Computed values

C on Si's site near the interface of nitrided SiO2 on the polar faces of 4H-SiC, 3.9 Å into the 4H-SiC from interface 2, the C face, (000-1), of 4H-SiC against nitrided SiO2, at a site bonded to 4 C by HSE06 (remark: one site in one model; one charge is only metastable; this method missed its lab check; includes rebonding) => vertical level above valence band of 4H-SiC (charge +1 to 0) 1.32 eV, relaxation energy after the vertical transition (charge +1 to 0) 1.60 eV, mass-weighted displacement ΔQ between the charge states (+1/0) 3.4 amu^½ Å